Computed values

rev-vdW-DF2 run on CH₃ adsorbed on the C₆H₆-precovered, Si-terminated C54-TiSi₂(111) surface (1.7 C₆H₆/nm²), slab area 1.82 × 10⁻¹⁴ cm² per cell finished: net Bader charge on the adsorbate = -0.67 e, work function change on adsorption = -0.09 eV, highest harmonic wavenumber of the adsorbate = 3015 cm-1
rev-vdW-DF2 run on CH₃CHOH on Ru(0001) precovered with C10H14 (p-cymene) at 0.6 per nm², 1.59 nm² cell, cymene: p-cymene finished: net Bader charge on the adsorbate = -0.26 e, work function change on adsorption = -0.20 eV, highest harmonic wavenumber of the adsorbate = 3434 cm-1
rev-vdW-DF2 run on Rh(C₂H₄)₂(acac) adsorbate on Rh(211) in the presence of 4.5 pre-adsorbed Si atoms per nm², 1.78 nm² cell, acac: acetylacetonate finished: net Bader charge on the adsorbate = -1.95 e, work function change on adsorption = -0.92 eV, highest harmonic wavenumber of the adsorbate = 3108 cm-1
rev-vdW-DF2 run on SiH3 adsorbed on Ru/Si-terminated CsCl-type RuSi(110) precovered with 14.4 Si per nm², 0.97 nm² cell (remark: the surface itself rearranges) finished: net Bader charge on the adsorbate = 0.03 e, work function change on adsorption = 0.15 eV, highest harmonic wavenumber of the adsorbate = 2145 cm-1
rev-vdW-DF2 run on MoO2I2 adsorbed on Mo(321) precovered with 7.2 CH3 per nm², 1.11 nm² cell (remark: the layer rearranges into a higher form than its reference, and a lower one may exist; the search may have missed a lower arrangement of the layer) finished: net Bader charge on the adsorbate = -2.02 e, work function change on adsorption = 0.89 eV, highest harmonic wavenumber of the adsorbate = 499 cm-1
r²SCAN+rVV10 run on CoCp2 adsorbed on a free monolayer of WSe2, non-dissociative adsorption, θ = 0.66 nm⁻² (remark: the gap nearly closes, so it's sensitive to the cell and method) finished: net Bader charge on the adsorbate = 0.13 e, vacuum level shift on adsorption = -0.58 eV, magnitude of the adsorbate's Hirshfeld spin moment = 0.83 μB
rev-vdW-DF2 run on adsorbed Ta atom on the Al-terminated Al₃Ta(110) surface precovered with 2.9 I atoms/nm², slab area 1.4 × 10⁻¹⁴ cm² per cell (remark: an adsorbed state may be short-lived) finished: net Bader charge on the adsorbate = 0.40 e, work function change on adsorption = -0.01 eV, highest harmonic wavenumber of the adsorbate = 157 cm-1
rev-vdW-DF2 run on Mo/N-terminated β-Mo₂N(001) with adsorbed Mo(NH₃)I₃ (remark: close to its periodic image, so may depend on the cell's size; some starts fell apart, so it may be short-lived) finished: net Bader charge on the adsorbate = -0.59 e, work function change on adsorption (one adsorbate per 1.08 nm²) = -0.53 eV, highest harmonic wavenumber of the adsorbate = 3408 cm-1
r²SCAN+rVV10 run on MeOH adsorbed on bare rutile GeO2(110), non-dissociative adsorption, θ = 0.93 nm⁻² finished: net Bader charge on the adsorbate = 0.09 e, vacuum level shift on adsorption = -0.82 eV
rev-vdW-DF2 run on HI adsorbed on the mixed cobalt/silicon-terminated (100) face of CoSi already covered with 6.0 iodine atoms per square nanometer, slab area 1.17 × 10⁻¹⁴ cm² per cell finished: net Bader charge on the adsorbate = -0.04 e, work function change on adsorption = 0.16 eV, highest harmonic wavenumber of the adsorbate = 1871 cm-1
r²SCAN+rVV10 run on pyridine adsorbed on GaN(10-10), with one OH on each top Ga and one H on each top N, non-dissociative adsorption, θ = 1.01 nm⁻² finished: net Bader charge on the adsorbate = 0.05 e, vacuum level shift on adsorption = -0.59 eV
rev-vdW-DF2 run on SiH2Cl adsorbed on Ni/Si-terminated NiSi(111) precovered with 7.8 Ni per nm², 1.16 nm² cell (remark: an adsorbed state may be short-lived) finished: net Bader charge on the adsorbate = -0.07 e, work function change on adsorption = 0.03 eV, highest harmonic wavenumber of the adsorbate = 2135 cm-1